Calculations on the isolated neutral Be–Rb diatomic system (lowest electronic state found, head-on collision, by centre-of-mass energy) with scalar-relativistic r²SCAN (remark: not checked against measurements) yield a distance of closest approach (at 1000 eV) of 0.3394 Å and a distance of closest approach (at 3000 eV) of 0.1983 Å. Calculations on the isolated neutral O–Tl diatomic system (lowest electronic state found, head-on collision, by centre-of-mass energy) with scalar-relativistic MP2 (remark: not checked against measurements; lacks spin-orbit coupling, which matters here) yield a distance of closest approach (at 1 eV) of 1.531 Å, a distance of closest approach (at 3 eV) of 1.471 Å, a distance of closest approach (at 10 eV) of 1.346 Å, a distance of closest approach (at 30 eV) of 1.173 Å, a distance of closest approach (at 100 eV) of 0.938 Å and a distance of closest approach (at 300 eV) of 0.716 Å. Calculations on the isolated neutral F–Mo diatomic system (lowest electronic state found, head-on collision, by centre-of-mass energy) with scalar-relativistic Hartree-Fock (remark: not checked against measurements) yield a distance of closest approach (at 1000 eV) of 0.4559 Å and a distance of closest approach (at 3000 eV) of 0.2978 Å. Calculations on the isolated neutral Ga–W diatomic system (lowest electronic state found, head-on collision, by centre-of-mass energy) with scalar-relativistic ωB97M-V (remark: not checked against measurements) yield a distance of closest approach (at 300 eV) of 0.882 Å, a distance of closest approach (at 1000 eV) of 0.660 Å and a distance of closest approach (at 3000 eV) of 0.4851 Å. Calculations on an isolated pair of neutral Ga and Pb atoms (lowest electronic state found, head-on collision, by centre-of-mass energy) with scalar-relativistic ωB97M-V (remark: not checked against measurements) yield a distance of closest approach (at 300 eV) of 0.929 Å, a distance of closest approach (at 1000 eV) of 0.685 Å and a distance of closest approach (at 3000 eV) of 0.504 Å. With scalar-relativistic ωB97M-V, we obtain for the isolated neutral N–Cu diatomic system (lowest electronic state found, head-on collision, by centre-of-mass energy) (remark: not checked against measurements) a distance of closest approach (at 1000 eV) of 0.3701 Å and a distance of closest approach (at 3000 eV) of 0.2289 Å. Calculations on the isolated neutral F–Cd diatomic system (lowest electronic state found, head-on collision, by centre-of-mass energy) with scalar-relativistic PBE0 (remark: not checked against measurements) yield a distance of closest approach (at 1000 eV) of 0.4765 Å and a distance of closest approach (at 3000 eV) of 0.3103 Å. With scalar-relativistic CCSD(T), we obtain for the isolated neutral Se–Ba diatomic system (lowest electronic state found, head-on collision, by centre-of-mass energy) (remark: not checked against measurements) a distance of closest approach (at 1 eV) of 2.058 Å, a distance of closest approach (at 3 eV) of 1.974 Å, a distance of closest approach (at 10 eV) of 1.789 Å, a distance of closest approach (at 30 eV) of 1.536 Å, a distance of closest approach (at 100 eV) of 1.223 Å and a distance of closest approach (at 300 eV) of 0.939 Å. Calculations on the isolated neutral S–Cl diatomic system (lowest electronic state found, head-on collision, by centre-of-mass energy) with scalar-relativistic CCSD(T) (remark: not checked against measurements) yield a distance of closest approach (at 1000 eV) of 0.4341 Å and a distance of closest approach (at 3000 eV) of 0.2704 Å. Calculations on the isolated neutral F–Ne diatomic system (lowest electronic state found, head-on collision, by centre-of-mass energy) with scalar-relativistic LDA (remark: not checked against measurements) yield a distance of closest approach (at 1 eV) of 1.548 Å, a distance of closest approach (at 3 eV) of 1.380 Å, a distance of closest approach (at 10 eV) of 1.163 Å, a distance of closest approach (at 30 eV) of 0.884 Å, a distance of closest approach (at 100 eV) of 0.640 Å and a distance of closest approach (at 300 eV) of 0.4637 Å. With scalar-relativistic r²SCAN, we obtain for the isolated neutral He–La diatomic system (lowest electronic state found, head-on collision, by centre-of-mass energy) (remark: not checked against measurements; r2SCAN's free La atom has a configuration that isn't the lowest in CCSD(T)) a distance of closest approach (at 1 eV) of 1.894 Å, a distance of closest approach (at 3 eV) of 1.615 Å, a distance of closest approach (at 10 eV) of 1.292 Å, a distance of closest approach (at 30 eV) of 0.989 Å and a distance of closest approach (at 100 eV) of 0.706 Å. With scalar-relativistic LDA, we obtain for an isolated pair of neutral Li and B atoms (lowest electronic state found, head-on collision, by centre-of-mass energy) (remark: not checked against measurements) a distance of closest approach (at 1000 eV) of 0.1209 Å and a distance of closest approach (at 3000 eV) of 0.0539 Å.